LaCuOS [P4/nmm], (102) surface
functional: r²SCAN
ionization energy: 3.61 eV

MgSi₄C₄O [#160], (112̄0) face
functional: r2SCAN+rVV10
ionization energy: 4.83 eV